DFT results

Calculations on the band of the symmetric C-H stretch of CH3 bonded to O (3 modes per cell) at the reacting site before the step O-Hf(OMe)3* + H2S → O-Hf(OMe)2(SH)* + MeOH (earlier: Hf(OMe)4 monomer binds at O-H and loses OMe as MeOH) on hydroxylated α-cristobalite SiO<sub>2</sub>(101) (single silanols, 4.9 OH/nm²) (supercell cross-section 1.6 nm²) with DFT (PBEsol) (remark: such values missed their lab check in r2SCAN+rVV10) yield a harmonic wavenumber (intensity-weighted mean) of 2913 cm-1.